Simulation summary

crystal & system & functional & work function Φ [eV] \\
\hline
Al3Cu2 & (010)-oriented slab, around 9 Å thick, {331} surface in the parent cubic setting, substitutional Mg on the outermost Al sites & optB88-vdW & 3.34 \\